Simulation summary

crystal	space group	theory	remark	bulk modulus B_0 [GPa]
CoCuAg8 intermetallic	Cmmm	EAM (force field)	not the ground state	112
Hf3Sc2Zn intermetallic	P4/mmm	hybrid DFT (HSE06)	-	87